Relaxed structures from a DFT study of an N vacancy near the interface of pseudomorphic Al0.5Ga0.5N on GaN(0001)

They can include metastable forms and reference structures, such as a clean host or a free molecule. Learned potentials proposed many of the starting structures, and made any amorphous part.

A periodic cell (Al40Ga120N159, charge +2, net moment 1 μB), relaxed in r2SCAN:
319
Lattice="12.7344 0 0 0 11.0283 0 0 0 25.6158" pbc="T T T"
N 0.002 1.841 0.724
N 3.183 1.84 0.68
N 6.369 1.84 0.729
N 9.548 1.838 0.679
N 1.592 4.595 0.68
N 4.778 4.597 0.709
N 7.957 4.595 0.683
N 11.144 4.597 0.725
N -0.001 7.352 0.68
N 3.186 7.354 0.729
N 6.365 7.352 0.683
N 9.552 7.354 0.726
N 1.594 10.112 0.725
N 4.774 10.109 0.68
N 7.96 10.111 0.726
N 11.141 10.109 0.679
Ga 11.137 0.916 1.348
Ga 12.727 9.189 1.349
Ga 1.594 0.923 1.363
Ga 4.769 0.915 1.355
Ga 7.969 0.922 1.365
Ga 0.004 3.678 1.363
Ga 3.178 3.675 1.352
Ga 6.373 3.681 1.364
Ga 9.548 3.671 1.352
Ga 1.582 6.432 1.354
Ga 4.782 6.437 1.364
Ga 7.957 6.433 1.355
Ga 11.148 6.438 1.362
Ga 3.188 9.198 1.365
Ga 6.362 9.191 1.353
Ga 9.558 9.195 1.361
N 1.594 0.921 3.306
N 4.773 0.919 3.3
N 7.96 0.921 3.307
N 11.14 0.919 3.297
N 0.002 3.678 3.306
N 3.183 3.677 3.296
N 6.367 3.679 3.304
N 9.548 3.676 3.299
N 1.59 6.433 3.3
N 4.777 6.433 3.304
N 7.956 6.433 3.3
N 11.144 6.435 3.306
N 3.185 9.192 3.307
N 6.364 9.19 3.3
N 9.552 9.192 3.306
N 12.732 9.19 3.298
Ga 3.184 1.84 3.947
Ga 6.366 1.838 3.944
Ga 9.552 1.839 3.946
Ga 12.732 1.838 3.942
Ga 1.592 4.596 3.947
Ga 4.774 4.595 3.946
Ga 7.96 4.596 3.947
Ga 11.141 4.596 3.943
Ga 0 7.354 3.946
Ga 3.182 7.352 3.944
Ga 6.367 7.353 3.947
Ga 9.55 7.353 3.943
Ga 1.59 10.11 3.943
Ga 4.776 10.11 3.949
Ga 7.958 10.109 3.944
Ga 11.143 10.111 3.945
N -0.001 1.838 5.894
N 3.183 1.839 5.896
N 6.366 1.839 5.894
N 9.55 1.839 5.896
N 1.592 4.596 5.896
N 4.774 4.595 5.896
N 7.958 4.595 5.896
N 11.141 4.595 5.894
N 0 7.353 5.896
N 3.183 7.352 5.894
N 6.366 7.352 5.896
N 9.549 7.352 5.894
N 1.591 10.11 5.894
N 4.775 10.11 5.897
N 7.957 10.11 5.894
N 11.142 10.11 5.895
Ga 1.59 0.919 6.532
Ga 4.774 0.92 6.533
Ga 7.957 0.919 6.532
Ga 11.142 0.919 6.531
Ga 3.183 3.677 6.534
Ga 6.366 3.676 6.534
Ga 9.55 3.677 6.532
Ga 12.733 3.676 6.531
Ga 1.591 6.434 6.532
Ga 4.774 6.433 6.534
Ga 7.958 6.434 6.532
Ga 11.141 6.433 6.531
Ga -0.001 9.191 6.531
Ga 3.182 9.19 6.532
Ga 6.367 9.191 6.533
Ga 9.55 9.191 6.531
N 1.59 0.919 8.488
N 4.774 0.92 8.487
N 7.956 0.919 8.488
N 11.141 0.919 8.485
N 3.183 3.677 8.488
N 6.365 3.676 8.49
N 9.549 3.677 8.486
N 12.733 3.676 8.488
N 1.591 6.433 8.486
N 4.773 6.433 8.49
N 7.957 6.433 8.487
N 11.14 6.433 8.487
N 3.182 9.19 8.488
N 6.366 9.19 8.486
N 9.549 9.19 8.487
N 12.733 9.191 8.485
Ga 3.183 1.839 9.118
Ga 6.365 1.838 9.12
Ga 9.55 1.839 9.116
Ga 12.731 1.838 9.118
Ga 1.591 4.596 9.117
Ga 4.773 4.595 9.122
Ga 7.959 4.596 9.118
Ga 11.14 4.595 9.118
Ga -0.001 7.353 9.115
Ga 3.181 7.352 9.12
Ga 6.367 7.353 9.118
Ga 9.548 7.352 9.118
Ga 1.589 10.109 9.118
Ga 4.775 10.11 9.116
Ga 7.957 10.109 9.118
Ga 11.142 10.11 9.115
N 3.184 1.84 11.078
N 6.363 1.838 11.083
N 9.551 1.839 11.073
N 12.73 1.837 11.079
N 1.593 4.596 11.077
N 4.771 4.594 11.086
N 7.958 4.596 11.077
N 11.138 4.594 11.079
N 0 7.353 11.073
N 3.18 7.35 11.083
N 6.367 7.353 11.078
N 9.546 7.351 11.079
N 1.587 10.108 11.079
N 4.776 10.11 11.075
N 7.955 10.108 11.079
N 11.143 10.11 11.073
Ga 1.589 0.919 11.698
Ga 4.772 0.917 11.709
Ga 7.96 0.919 11.698
Ga 11.139 0.917 11.709
Ga 3.179 3.675 11.711
Ga 6.367 3.677 11.702
Ga 9.548 3.674 11.709
Ga 12.732 3.676 11.698
Ga 1.586 6.433 11.708
Ga 4.775 6.434 11.702
Ga 7.956 6.432 11.71
Ga 11.142 6.434 11.698
Ga 3.182 9.192 11.698
Ga 6.364 9.19 11.709
Ga 9.551 9.191 11.698
Ga 12.73 9.189 11.708
N 1.62 0.937 13.658
N 4.743 0.9 13.684
N 7.99 0.937 13.659
N 11.11 0.901 13.681
N 0.028 3.694 13.658
N 3.151 3.659 13.693
N 6.396 3.695 13.67
N 9.518 3.658 13.682
N 1.558 6.416 13.683
N 7.927 6.415 13.684
N 4.805 6.451 13.67
N 11.172 6.451 13.658
N 3.213 9.21 13.659
N 6.335 9.173 13.683
N 9.581 9.208 13.658
N 12.701 9.172 13.681
Al 3.181 1.832 14.247
Al 1.584 4.598 14.247
Ga 6.368 1.833 14.258
Al 9.551 1.838 14.252
Ga 12.731 1.838 14.262
Ga 4.775 4.596 14.262
Al 7.963 4.597 14.251
Ga 11.141 4.597 14.262
Ga 3.178 7.357 14.258
Al 6.37 7.355 14.251
Ga 9.552 7.354 14.262
Al 12.73 7.354 14.251
Ga 1.588 10.11 14.262
Al 4.774 10.108 14.252
Ga 7.961 10.109 14.262
Al 11.141 10.11 14.252
N 3.148 1.812 16.156
N 6.397 1.849 16.233
N 9.518 1.819 16.156
N 0.027 1.856 16.231
N 1.55 4.579 16.155
N 7.929 4.577 16.158
N 11.169 4.613 16.231
N 6.336 7.337 16.158
N 12.698 7.334 16.155
N 3.207 7.374 16.233
N 9.579 7.369 16.231
N 1.617 10.126 16.231
N 4.741 10.09 16.157
N 7.989 10.125 16.231
N 11.108 10.09 16.154
N 4.803 4.612 16.265
Ga 3.149 3.658 16.744
Al 1.586 0.917 16.783
Ga 4.768 0.91 16.783
Al 7.969 0.917 16.782
Ga 11.134 0.912 16.788
Al 6.39 3.666 16.754
Ga 9.548 3.668 16.786
Al 12.729 3.676 16.783
Ga 1.575 6.434 16.783
Ga 7.956 6.432 16.785
Al 11.144 6.436 16.784
Al 4.776 6.459 16.754
Al 3.182 9.199 16.782
Ga 6.361 9.192 16.786
Al 9.556 9.192 16.784
Ga 12.722 9.186 16.787
N 1.624 0.941 18.686
N 7.995 0.938 18.686
N 0.033 3.697 18.686
N 6.407 3.687 18.692
N 4.804 6.464 18.692
N 11.175 6.454 18.685
N 3.216 9.214 18.686
N 9.586 9.209 18.685
N 4.743 0.9 18.758
N 11.11 0.9 18.756
N 3.139 3.652 18.758
N 9.515 3.657 18.757
N 1.557 6.416 18.757
N 7.924 6.414 18.758
N 6.333 9.17 18.758
N 12.7 9.172 18.755
Ga 4.771 4.593 19.041
Ga 0.001 1.842 19.317
Al 3.176 1.818 19.308
Ga 6.377 1.817 19.305
Al 9.55 1.834 19.317
Al 1.57 4.602 19.308
Al 7.967 4.601 19.311
Ga 11.147 4.603 19.311
Ga 3.167 7.371 19.305
Al 6.376 7.356 19.311
Ga 9.561 7.359 19.319
Al 12.722 7.354 19.318
Ga 1.588 10.114 19.312
Al 4.77 10.103 19.317
Ga 7.972 10.108 19.31
Al 11.137 10.107 19.319
N 3.15 1.806 21.21
N 9.516 1.819 21.216
N 1.548 4.586 21.209
N 7.93 4.581 21.21
N 6.339 7.335 21.21
N 12.697 7.332 21.215
N 4.738 10.09 21.217
N 11.105 10.088 21.215
N 6.407 1.828 21.277
N 0.03 1.861 21.286
N 11.174 4.62 21.28
N 3.194 7.391 21.277
N 9.579 7.366 21.286
N 1.611 10.131 21.28
N 7.999 10.118 21.279
Al 1.568 0.904 21.864
Ga 4.767 0.902 21.874
Al 7.994 0.89 21.863
Ga 11.136 0.907 21.862
Al 6.591 3.544 21.93
Ga 3.001 3.573 21.909
Ga 9.582 3.663 21.864
Al 12.711 3.674 21.864
Ga 1.563 6.442 21.873
Ga 7.964 6.436 21.875
Al 11.145 6.441 21.863
Al 4.771 6.693 21.93
Al 3.167 9.23 21.863
Ga 6.374 9.221 21.865
Al 9.563 9.187 21.862
Ga 12.715 9.185 21.862
N 1.63 0.943 23.75
N 4.742 0.897 23.817
N 7.994 0.94 23.751
N 11.109 0.902 23.816
N 0.038 3.7 23.75
N 3.153 3.659 23.809
N 6.404 3.697 23.751
N 9.515 3.658 23.814
N 1.556 6.416 23.817
N 7.926 6.415 23.819
N 4.811 6.456 23.752
N 11.178 6.455 23.753
N 3.219 9.211 23.751
N 6.333 9.168 23.814
N 9.587 9.212 23.753
N 12.7 9.173 23.816
Ga 0.002 1.842 24.4
Al 3.181 1.816 24.417
Ga 6.373 1.814 24.418
Al 9.551 1.836 24.407
Al 1.57 4.607 24.417
Ga 4.783 4.6 24.394
Al 7.975 4.607 24.42
Ga 11.149 4.604 24.403
Ga 3.163 7.368 24.418
Al 6.385 7.359 24.421
Ga 9.564 7.361 24.402
Al 12.723 7.357 24.407
Ga 1.589 10.114 24.402
Al 4.771 10.101 24.41
Ga 7.972 10.11 24.404
Al 11.139 10.11 24.404

A periodic cell (Al40Ga120N159, charge +3), relaxed in r2SCAN:
319
Lattice="12.7344 0 0 0 11.0283 0 0 0 25.6158" pbc="T T T"
N 0.002 1.841 0.724
N 3.182 1.838 0.688
N 6.368 1.839 0.736
N 9.547 1.839 0.678
N 1.591 4.595 0.688
N 4.776 4.596 0.701
N 7.957 4.596 0.689
N 11.144 4.596 0.726
N 3.184 7.354 0.736
N 6.366 7.352 0.69
N 9.552 7.354 0.728
N 12.733 7.352 0.681
N 1.594 10.112 0.725
N 4.773 10.108 0.681
N 7.959 10.111 0.726
N 11.14 10.11 0.679
Ga 1.591 0.922 1.373
Ga 4.768 0.911 1.368
Ga 7.971 0.921 1.374
Ga 11.136 0.915 1.354
Ga 0.001 3.676 1.373
Ga 3.178 3.674 1.361
Ga 6.373 3.681 1.372
Ga 9.549 3.669 1.362
Ga 1.579 6.433 1.368
Ga 4.781 6.436 1.372
Ga 7.959 6.434 1.368
Ga 11.148 6.438 1.37
Ga 3.188 9.2 1.376
Ga 6.362 9.192 1.364
Ga 9.559 9.195 1.369
Ga 12.726 9.189 1.356
N 1.593 0.921 3.31
N 4.772 0.918 3.306
N 7.96 0.921 3.311
N 11.14 0.919 3.299
N 0.001 3.678 3.31
N 3.183 3.677 3.3
N 6.365 3.679 3.307
N 9.548 3.676 3.303
N 1.589 6.433 3.306
N 4.776 6.432 3.307
N 7.956 6.433 3.306
N 11.143 6.435 3.309
N 3.185 9.192 3.312
N 6.364 9.19 3.304
N 9.551 9.192 3.308
N 12.732 9.19 3.3
Ga 3.183 1.839 3.955
Ga 6.366 1.838 3.952
Ga 9.552 1.839 3.954
Ga 12.731 1.838 3.95
Ga 1.592 4.596 3.955
Ga 4.774 4.595 3.955
Ga 7.959 4.596 3.954
Ga 11.141 4.596 3.951
Ga 3.182 7.352 3.952
Ga 6.367 7.353 3.955
Ga 9.55 7.354 3.951
Ga 12.733 7.355 3.954
Ga 1.589 10.109 3.951
Ga 4.776 10.109 3.958
Ga 7.958 10.109 3.951
Ga 11.143 10.111 3.951
N -0.001 1.838 5.898
N 3.183 1.84 5.901
N 6.365 1.839 5.899
N 9.55 1.839 5.9
N 1.592 4.595 5.901
N 4.774 4.595 5.901
N 7.957 4.595 5.9
N 11.141 4.595 5.898
N 0 7.353 5.9
N 3.183 7.352 5.899
N 6.365 7.352 5.901
N 9.549 7.352 5.899
N 1.591 10.11 5.899
N 4.775 10.11 5.903
N 7.957 10.11 5.899
N 11.142 10.11 5.897
Ga 1.59 0.919 6.537
Ga 4.774 0.92 6.539
Ga 7.957 0.919 6.537
Ga 11.142 0.919 6.535
Ga 3.183 3.677 6.54
Ga 6.366 3.676 6.54
Ga 9.55 3.676 6.537
Ga 12.733 3.676 6.537
Ga 1.591 6.434 6.538
Ga 4.774 6.433 6.54
Ga 7.958 6.433 6.538
Ga 11.141 6.433 6.536
Ga 3.182 9.19 6.538
Ga 6.367 9.19 6.538
Ga 9.55 9.191 6.535
Ga 12.733 9.191 6.535
N 1.591 0.92 8.492
N 4.774 0.92 8.492
N 7.956 0.919 8.492
N 11.141 0.919 8.487
N -0.001 3.677 8.492
N 3.183 3.677 8.494
N 6.364 3.677 8.496
N 9.548 3.677 8.489
N 1.591 6.433 8.492
N 4.773 6.432 8.496
N 7.956 6.433 8.492
N 11.14 6.433 8.49
N 3.182 9.189 8.493
N 6.366 9.189 8.491
N 9.549 9.19 8.49
N 12.733 9.191 8.488
Ga 3.183 1.839 9.121
Ga 6.365 1.838 9.123
Ga 9.551 1.839 9.116
Ga 12.731 1.837 9.119
Ga 1.591 4.595 9.12
Ga 4.773 4.595 9.126
Ga 7.958 4.595 9.121
Ga 11.14 4.595 9.118
Ga 3.181 7.351 9.123
Ga 6.366 7.352 9.121
Ga 9.549 7.352 9.119
Ga 12.733 7.354 9.116
Ga 1.588 10.108 9.119
Ga 4.775 10.11 9.117
Ga 7.957 10.108 9.119
Ga 11.142 10.11 9.116
N 3.183 1.841 11.083
N 6.364 1.839 11.088
N 9.552 1.839 11.074
N 12.729 1.836 11.08
N 1.593 4.595 11.082
N 4.771 4.594 11.094
N 7.957 4.595 11.083
N 11.138 4.594 11.08
N 0 7.354 11.075
N 3.181 7.35 11.088
N 6.365 7.352 11.083
N 9.547 7.351 11.08
N 1.587 10.108 11.08
N 4.776 10.111 11.076
N 7.955 10.107 11.08
N 11.143 10.11 11.074
Ga 1.588 0.918 11.695
Ga 4.772 0.916 11.705
Ga 7.962 0.918 11.695
Ga 11.139 0.917 11.706
Ga 3.179 3.675 11.713
Ga 6.367 3.677 11.704
Ga 9.549 3.673 11.705
Ga 12.731 3.675 11.694
Ga 1.585 6.434 11.704
Ga 4.775 6.434 11.705
Ga 7.958 6.433 11.706
Ga 11.142 6.434 11.695
Ga 3.182 9.194 11.695
Ga 6.364 9.191 11.706
Ga 9.551 9.191 11.695
Ga 12.729 9.189 11.706
N 1.618 0.937 13.657
N 4.743 0.898 13.682
N 7.992 0.936 13.657
N 11.11 0.901 13.681
N 0.027 3.693 13.656
N 3.154 3.66 13.707
N 6.394 3.696 13.684
N 9.52 3.657 13.68
N 1.556 6.418 13.681
N 4.804 6.449 13.684
N 7.929 6.417 13.682
N 11.172 6.451 13.657
N 3.212 9.212 13.658
N 6.335 9.175 13.682
N 9.582 9.209 13.657
N 12.701 9.173 13.681
Al 3.18 1.825 14.238
Ga 6.37 1.824 14.247
Al 9.553 1.838 14.246
Al 1.578 4.601 14.238
Al 7.97 4.601 14.241
Ga 3.171 7.361 14.248
Al 6.377 7.36 14.241
Al 12.729 7.355 14.246
Al 4.775 10.107 14.246
Al 11.142 10.111 14.247
Ga 12.73 1.838 14.256
Ga 4.775 4.596 14.259
Ga 11.141 4.597 14.255
Ga 9.554 7.355 14.256
Ga 1.586 10.11 14.255
Ga 7.963 10.108 14.255
N 3.146 1.8 16.149
N 1.54 4.584 16.148
N 7.941 4.582 16.149
N 6.346 7.345 16.149
N 6.401 1.839 16.225
N 9.52 1.82 16.153
N 0.027 1.857 16.229
N 11.17 4.615 16.228
N 12.698 7.334 16.152
N 3.199 7.382 16.225
N 9.581 7.369 16.228
N 1.614 10.126 16.229
N 4.742 10.09 16.155
N 7.992 10.124 16.229
N 11.109 10.091 16.152
N 4.803 4.612 16.327
Ga 3.112 3.637 16.712
Al 6.424 3.647 16.724
Al 4.778 6.499 16.725
Al 1.58 0.912 16.775
Ga 4.77 0.907 16.775
Al 7.975 0.912 16.773
Ga 11.135 0.911 16.78
Ga 9.555 3.668 16.777
Al 12.722 3.675 16.775
Ga 1.573 6.439 16.775
Ga 7.961 6.435 16.776
Al 11.144 6.438 16.776
Al 3.179 9.205 16.774
Ga 6.366 9.199 16.778
Al 9.559 9.191 16.776
Ga 12.72 9.186 16.779
N 1.624 0.942 18.682
N 7.997 0.937 18.681
N 3.134 3.649 18.749
N 0.034 3.698 18.682
N 6.424 3.679 18.672
Ga 4.773 4.595 18.747
N 4.805 6.483 18.672
N 11.176 6.455 18.681
N 3.216 9.216 18.683
N 9.588 9.207 18.68
N 4.744 0.903 18.757
N 11.111 0.9 18.754
N 9.518 3.658 18.753
N 1.56 6.416 18.755
N 7.923 6.413 18.755
N 6.334 9.173 18.755
N 12.699 9.17 18.75
Ga -0.001 1.842 19.306
Al 3.176 1.819 19.294
Ga 6.38 1.817 19.291
Al 9.553 1.835 19.307
Al 1.571 4.603 19.294
Al 7.97 4.602 19.298
Ga 11.147 4.606 19.295
Ga 3.168 7.372 19.292
Al 6.378 7.358 19.298
Ga 9.562 7.359 19.311
Al 12.722 7.355 19.312
Ga 1.584 10.113 19.297
Al 4.771 10.104 19.308
Ga 7.977 10.107 19.294
Al 11.138 10.107 19.311
N 3.144 1.791 21.204
N 9.516 1.821 21.212
N 1.536 4.59 21.204
N 7.939 4.585 21.202
N 6.348 7.343 21.203
N 12.699 7.329 21.212
N 4.737 10.09 21.216
N 11.105 10.088 21.21
N 6.413 1.814 21.271
N 0.029 1.866 21.282
N 11.172 4.629 21.268
N 3.187 7.402 21.271
N 9.579 7.364 21.282
N 1.598 10.127 21.269
N 8.01 10.112 21.268
Al 1.546 0.878 21.859
Ga 4.77 0.9 21.881
Al 8.012 0.867 21.857
Ga 11.135 0.903 21.861
Ga 9.608 3.665 21.86
Al 12.682 3.678 21.859
Ga 1.56 6.448 21.88
Ga 7.969 6.439 21.88
Al 11.144 6.445 21.861
Ga 6.392 9.246 21.861
Al 9.57 9.181 21.86
Ga 12.707 9.179 21.86
Al 3.149 9.252 21.858
Ga 2.813 3.464 21.979
Al 6.761 3.451 21.992
Al 4.777 6.886 21.992
N 1.63 0.944 23.744
N 7.993 0.941 23.744
N 0.039 3.701 23.744
N 3.218 9.208 23.745
N 4.741 0.894 23.819
N 11.108 0.902 23.812
N 3.147 3.655 23.813
N 6.407 3.695 23.754
N 9.512 3.659 23.808
N 1.554 6.417 23.82
N 7.927 6.415 23.82
N 4.812 6.459 23.754
N 11.178 6.455 23.751
N 6.332 9.165 23.808
N 9.588 9.212 23.75
N 12.699 9.172 23.813
Ga -0.001 1.841 24.405
Al 3.181 1.8 24.437
Ga 6.371 1.799 24.437
Al 9.552 1.835 24.411
Al 1.558 4.615 24.436
Ga 4.785 4.601 24.394
Al 7.984 4.616 24.438
Ga 11.148 4.608 24.41
Ga 3.149 7.372 24.437
Al 6.398 7.361 24.438
Ga 9.568 7.364 24.408
Al 12.719 7.359 24.413
Ga 1.585 10.112 24.408
Al 4.77 10.097 24.416
Ga 7.976 10.107 24.41
Al 11.139 10.111 24.408

A periodic cell (Al40Ga120N159, charge -4, net moment 1 μB), relaxed in r2SCAN:
319
Lattice="12.7344 0 0 0 11.0283 0 0 0 25.6158" pbc="T T T"
N 3.167 1.806 0.706
N 6.355 1.837 0.706
N 9.535 1.832 0.673
N 12.72 1.834 0.732
N 1.548 4.604 0.709
N 4.764 4.593 0.707
N 7.938 4.589 0.657
N 11.12 4.593 0.725
N 3.169 7.349 0.716
N 6.352 7.346 0.663
N 9.536 7.349 0.716
N 12.711 7.35 0.676
N 1.575 10.1 0.727
N 4.763 10.1 0.674
N 7.948 10.106 0.717
N 11.125 10.105 0.675
Ga 4.763 0.907 1.331
Ga 7.946 0.921 1.333
Ga 11.121 0.912 1.332
Ga 3.16 3.667 1.297
Ga 6.35 3.679 1.326
Ga 9.521 3.671 1.323
Ga 1.569 6.434 1.336
Ga 4.766 6.426 1.325
Ga 7.935 6.422 1.317
Ga 11.13 6.432 1.342
Ga 3.177 9.186 1.338
Ga 6.349 9.178 1.322
Ga 9.54 9.188 1.339
Ga 12.712 9.182 1.332
Ga 1.58 0.911 1.354
Ga 12.714 3.676 1.355
N 1.579 0.914 3.307
N 4.768 0.913 3.291
N 7.95 0.917 3.29
N 11.128 0.914 3.291
N 3.17 3.672 3.276
N 6.359 3.674 3.288
N 9.535 3.672 3.285
N 12.72 3.672 3.307
N 1.578 6.435 3.296
N 4.767 6.432 3.288
N 7.947 6.428 3.281
N 11.133 6.431 3.297
N 3.176 9.189 3.295
N 6.356 9.184 3.284
N 9.542 9.188 3.294
N 12.72 9.186 3.291
Ga 3.176 1.839 3.922
Ga 6.358 1.837 3.924
Ga 9.539 1.836 3.928
Ga 12.721 1.833 3.933
Ga 1.585 4.592 3.923
Ga 4.761 4.59 3.914
Ga 7.946 4.592 3.925
Ga 11.127 4.592 3.929
Ga 3.175 7.349 3.925
Ga 6.357 7.348 3.924
Ga 9.537 7.348 3.924
Ga 12.723 7.35 3.934
Ga 1.581 10.103 3.93
Ga 4.768 10.106 3.929
Ga 7.947 10.106 3.922
Ga 11.132 10.106 3.932
N 3.178 1.837 5.882
N 6.362 1.837 5.882
N 9.545 1.837 5.885
N 12.727 1.836 5.889
N 1.585 4.594 5.883
N 4.768 4.594 5.877
N 7.952 4.594 5.883
N 11.134 4.594 5.886
N 3.178 7.351 5.884
N 6.361 7.351 5.882
N 9.543 7.351 5.882
N 12.727 7.352 5.889
N 1.585 10.106 5.887
N 4.77 10.107 5.885
N 7.953 10.108 5.881
N 11.136 10.108 5.888
Ga 1.587 0.918 6.522
Ga 4.77 0.919 6.519
Ga 7.953 0.918 6.521
Ga 11.136 0.918 6.525
Ga 3.179 3.675 6.518
Ga 6.36 3.676 6.519
Ga 9.544 3.675 6.523
Ga 12.729 3.676 6.522
Ga 1.587 6.431 6.521
Ga 4.77 6.43 6.519
Ga 7.953 6.432 6.52
Ga 11.135 6.432 6.524
Ga 3.178 9.188 6.524
Ga 6.362 9.189 6.52
Ga 9.544 9.189 6.522
Ga 12.729 9.189 6.526
N 1.592 0.919 8.483
N 4.776 0.92 8.477
N 7.96 0.919 8.481
N 11.144 0.919 8.482
N 0.001 3.676 8.482
N 3.185 3.676 8.477
N 6.368 3.676 8.479
N 9.553 3.676 8.48
N 1.592 6.433 8.479
N 4.776 6.433 8.479
N 7.96 6.434 8.478
N 11.144 6.433 8.483
N 0.001 9.191 8.483
N 3.183 9.19 8.483
N 6.369 9.191 8.477
N 9.552 9.19 8.482
Ga 0.001 1.838 9.121
Ga 3.185 1.84 9.114
Ga 6.367 1.837 9.116
Ga 9.553 1.839 9.116
Ga 1.594 4.596 9.115
Ga 4.775 4.595 9.116
Ga 7.961 4.596 9.113
Ga 11.144 4.595 9.12
Ga 0.003 7.353 9.118
Ga 3.183 7.352 9.118
Ga 6.369 7.353 9.112
Ga 9.551 7.352 9.118
Ga 1.591 10.11 9.121
Ga 4.777 10.111 9.113
Ga 7.959 10.108 9.117
Ga 11.145 10.11 9.119
N 0.003 1.84 11.084
N 3.189 1.842 11.071
N 6.369 1.837 11.078
N 9.559 1.841 11.073
N 1.599 4.598 11.073
N 4.777 4.596 11.076
N 7.967 4.598 11.07
N 11.148 4.596 11.081
N 0.007 7.356 11.076
N 3.183 7.354 11.079
N 6.373 7.357 11.069
N 9.555 7.354 11.078
N 1.592 10.112 11.082
N 4.78 10.113 11.07
N 7.962 10.109 11.078
N 11.149 10.113 11.078
Ga 1.6 0.924 11.713
Ga 4.775 0.92 11.716
Ga 7.967 0.921 11.704
Ga 11.147 0.92 11.721
Ga 0.01 3.68 11.713
Ga 3.187 3.677 11.717
Ga 6.374 3.679 11.702
Ga 9.557 3.676 11.714
Ga 1.594 6.432 11.72
Ga 4.781 6.437 11.703
Ga 7.963 6.436 11.71
Ga 11.15 6.436 11.71
Ga 0.004 9.191 11.722
Ga 3.189 9.195 11.707
Ga 6.369 9.193 11.714
Ga 9.558 9.193 11.709
N 1.638 0.946 13.669
N 4.748 0.904 13.682
N 8.008 0.938 13.656
N 11.125 0.904 13.691
N 0.05 3.7 13.669
N 3.165 3.663 13.681
N 6.415 3.697 13.653
N 9.538 3.659 13.681
N 1.569 6.415 13.687
N 7.941 6.422 13.673
N 4.818 6.458 13.654
N 11.187 6.455 13.665
N 3.225 9.216 13.659
N 6.345 9.18 13.681
N 9.595 9.212 13.664
N 12.715 9.176 13.692
Ga 0.016 1.845 14.289
Ga 6.38 1.836 14.268
Al 9.563 1.842 14.269
Al 3.197 1.851 14.282
Al 1.613 4.597 14.283
Ga 4.79 4.6 14.276
Al 7.977 4.602 14.252
Ga 11.16 4.599 14.287
Al 0.013 7.355 14.275
Ga 3.193 7.359 14.276
Al 6.381 7.358 14.258
Ga 9.563 7.355 14.283
Ga 1.606 10.119 14.287
Al 4.785 10.114 14.27
Ga 7.971 10.112 14.282
Al 11.154 10.113 14.274
N 7.959 4.59 16.132
N 6.357 7.342 16.14
N 3.169 1.843 16.174
N 6.411 1.843 16.21
N 9.533 1.824 16.16
N 0.046 1.863 16.244
N 1.592 4.578 16.175
N 4.835 4.623 16.217
N 11.195 4.616 16.243
N 12.714 7.339 16.166
N 3.217 7.38 16.221
N 9.596 7.372 16.24
N 1.634 10.141 16.243
N 4.754 10.094 16.16
N 8.002 10.126 16.237
N 11.122 10.095 16.167
Al 1.621 0.941 16.82
Ga 4.779 0.923 16.816
Al 7.976 0.924 16.802
Ga 11.15 0.922 16.815
Al 0.035 3.688 16.818
Al 6.403 3.676 16.772
Ga 9.555 3.679 16.815
Ga 1.602 6.43 16.82
Al 4.795 6.446 16.791
Ga 7.958 6.429 16.808
Al 11.162 6.439 16.811
Ga 0.009 9.192 16.817
Al 3.201 9.198 16.809
Ga 6.367 9.183 16.817
Al 9.567 9.194 16.808
Ga 3.232 3.7 16.878
N 6.516 3.642 18.601
N 4.817 6.532 18.632
N 8.024 0.922 18.687
N 1.649 0.965 18.706
N 0.068 3.705 18.702
N 11.19 6.456 18.7
N 3.22 9.235 18.693
N 9.6 9.205 18.697
N 4.755 0.909 18.765
N 11.129 0.901 18.77
N 3.221 3.699 18.823
N 9.556 3.66 18.769
N 1.568 6.422 18.768
N 7.932 6.414 18.764
N 6.348 9.182 18.773
N 12.715 9.179 18.772
Al 9.558 1.835 19.333
Ga 0.029 1.856 19.347
Ga 6.396 1.853 19.317
Al 7.958 4.576 19.33
Ga 11.179 4.598 19.347
Al 6.345 7.342 19.342
Ga 9.56 7.348 19.338
Al 0.009 7.351 19.345
Ga 3.212 7.362 19.328
Ga 1.614 10.138 19.346
Al 4.775 10.12 19.342
Ga 7.976 10.111 19.34
Al 11.147 10.106 19.339
Al 3.211 1.886 19.383
Al 1.64 4.597 19.38
Ga 4.967 4.664 19.6
N 9.519 1.804 21.224
N 7.92 4.549 21.225
N 1.511 4.574 21.244
N 6.289 7.32 21.236
N 12.68 7.334 21.233
N 4.731 10.098 21.23
N 11.099 10.082 21.229
N 3.131 1.828 21.252
N 6.428 1.785 21.273
N 0.017 1.858 21.306
N 11.162 4.606 21.305
N 3.153 7.436 21.283
N 9.566 7.355 21.297
N 7.995 10.103 21.299
N 1.601 10.152 21.304
Al 6.258 3.638 21.757
Al 4.651 6.345 21.805
Ga 7.906 6.404 21.844
Ga 4.746 0.948 21.855
Al 7.971 0.897 21.859
Ga 11.133 0.909 21.863
Al 1.6 0.952 21.874
Al 0.005 3.682 21.875
Ga 9.525 3.664 21.86
Ga 1.583 6.405 21.86
Al 11.136 6.427 21.862
Al 3.171 9.221 21.863
Ga 6.336 9.171 21.857
Al 9.548 9.174 21.862
Ga 12.724 9.182 21.861
Ga 3.362 3.844 21.963
N 6.381 3.701 23.711
N 4.798 6.458 23.743
N 1.601 0.924 23.773
N 4.723 0.896 23.827
N 7.986 0.933 23.756
N 11.093 0.892 23.825
N 9.497 3.647 23.822
N -0.001 3.691 23.774
N 1.535 6.408 23.832
N 7.909 6.409 23.811
N 11.161 6.448 23.76
N 3.203 9.214 23.762
N 6.321 9.171 23.821
N 9.575 9.204 23.758
N 12.682 9.163 23.824
N 3.063 3.616 23.979
Ga 4.728 4.579 24.331
Al 3.151 1.82 24.418
Al 9.532 1.831 24.39
Ga 12.726 1.838 24.393
Ga 6.35 1.852 24.357
Al 1.55 4.585 24.423
Al 7.924 4.585 24.364
Ga 11.12 4.591 24.386
Ga 3.176 7.345 24.37
Al 6.342 7.343 24.371
Ga 9.535 7.345 24.377
Al 12.716 7.344 24.391
Ga 1.579 10.104 24.387
Al 4.76 10.108 24.388
Ga 7.948 10.108 24.379
Al 11.126 10.102 24.392
